RbZnP (P-6m2), Se substituting for P, 1 in 12; PET-OMat-S (machine-learned potential); substitution energy E_sub: -0.8 eV
BaAu₂P₄(100) slab (Fddd), 6.5 Å film; PET-OMAD-S (machine-learned potential); surface energy per unit area: 0.9 J m⁻²
LiZrRhPb(110) slab (F-43m), 13.7 Å film; HISS+SOC; calculated smallest valence-to-conduction band gap at the same k-point: 0.293 eV
MgSc₂SnN₄ (Pmm2), V_Sn⁰, 32-atom cell; r2SCAN (remark: doubtful: the moment doesn't fit the electron count, so bands are partly filled on this k-mesh); net μ_spin per cell: 3.862 μB; highest spin magnetic moment among all atomic sites: 1.108 μB
CaGa₂Sn (Pnma), Bi_Sn, 1 in 8; LDA (remark: doubtful); electronic density of states near the Fermi level (within about 0.4 eV): 0.298 states/eV per atom
D022 NbPd₃ (I4/mmm), Na_Pd (site 1 of 2), 1 in 27; r2SCAN; substitution energy E_sub: 2.1 eV
ZnTe (P6₄22), Pd_Zn, 1 in 12; PBEsol (remark: doubtful); substitution energy E_sub: 0.7 eV
SrPtSb (P-6m2), neutral H interstitial, 24-atom cell; r2SCAN; electronic density of states near the Fermi level (within about 0.4 eV): 0.451 states/eV per atom
K₂Y₄Cu₄Se₉ (C2/m), Seᵢ⁰, 38-atom cell, from the pure elements; r2SCAN+rVV10 (remark: doubtful: it includes the strain energy of another functional's geometry); energy of formation: 0.6 eV
CuAgCdI₄ (C2); PET-OMat-S (machine-learned potential); volume per atom: 37 Å^3/atom
CaAuAgIn (F-43m); r2SCAN; ΔE_f: -0.5 eV per atom
RhPt₂ (I4/mmm), Hᵢ⁰, 27-atom cell, Pt-rich; r2SCAN+D3(BJ); energy of formation: 0.7 eV
CdHgZnTe3 (P3m1), Ga substituting for Cd (site 2 of 2), 1 in 8; r2SCAN+D3(BJ) (remark: doubtful: the moment doesn't fit the electron count, so bands are partly filled on this k-mesh); calculated largest spacing between adjacent energy levels near the Fermi level: 0.271 eV; calculated E_LUMO − E_HOMO: 0.000 eV
LaZnSi (P63/mmc); r2SCAN+rVV10; ΔE_f: -0.7 eV per atom
Sc₃Pd₁₂In (P4/mmm); r2SCAN; a-axis lattice constant: 3.980 Å; cell length c: 15.93 Å
Sn₂Ge₂SSe₇ (P1), Al_Ge (next to 6 Se), 1 in 4; vdW-DF3-opt1; calculated E_LUMO − E_HOMO: 0.000 eV